Simulation summary

(001)-oriented polar orthorhombic Hf<sub>0.5</sub>Zr<sub>0.5</sub>O<sub>2</sub> (space group Pca2_1) between short-circuited oxygen-terminated RuO<sub>2</sub>(100) electrodes, 8 cation planes thick, ordered alloy, rutile RuO2 strained to fit the film, abrupt single-domain model, polarization counted from cubic fluorite, with 1 O removed for each outermost cation at its top interface, polarized toward the top interface, at the interface that the polarization points toward by r2SCAN+rVV10 (remark: not checked against measurements; an electrode reconstructed; the film reconstructed here) -> number of contacts per unit area between film Zr and electrode Ru atoms 12.6 per nm², shortest distance from a film zirconium atom to an electrode ruthenium atom 2.76 angstrom, average Zr–Ru contact length (Zr in the film, Ru in the electrode) 3.33 angstrom, number of contacts per unit area between film Hf and electrode Ru atoms 8.8 per nm², shortest distance from a film hafnium atom to an electrode ruthenium atom 3.01 angstrom, average Hf–Ru contact length (Hf in the film, Ru in the electrode) 3.24 angstrom
shorted capacitor of monoclinic (P21/c) Hf0.5Zr0.5O2 (001) between RuAl(110) electrodes, 8 cation planes thick, ordered alloy, clamped to the polar phase's lattice, twofold axis a along the polar phase's long axis, CsCl-type RuAl strained to fit the film, abrupt single-domain model, at the narrower of its two interfaces by r2SCAN+rVV10 (remark: not checked against measurements) -> number of contacts per unit area between film Zr and electrode Ru atoms 6.3 per nm², shortest distance from a film zirconium atom to an electrode ruthenium atom 3.03 angstrom, average Zr–Ru contact length (Zr in the film, Ru in the electrode) 3.22 angstrom, number of contacts per unit area between film Zr and electrode Al atoms 5.0 per nm², shortest distance from a film zirconium atom to an electrode aluminum atom 3.22 angstrom, average Zr–Al contact length (Zr in the film, Al in the electrode) 3.34 angstrom